Simulation summary

* H-terminated Si(100)-(2×1) with one H per dimer atom, reaction Si-H* + AlH3(NMe3) → Si-AlH2(NMe3)* + H2 (ligand exchange on a hydrogen-ended surface), 1.18 nm² cell: r2SCAN+rVV10 length of the newly formed Al–Si bond in the product 2.47 Å